When monoclinic TlSrBr<sub>3</sub> (P2<sub>1</sub>/m) is calculated with r2SCAN+rVV10 shifted to the HSE06 gap, the refractive index at 589 nm (at 20° from c) is 1.93, the refractive index at 589 nm (along b) is 1.95 and the refractive index at 589 nm (at 24° from a) is 1.97.